Calculated properties

compound	space group	theory	DOS within ~0.2 eV of EF [states/eV per atom]
Tl₂AlGaS₄	I-42m, tetragonal	r2SCAN+SOC	0.096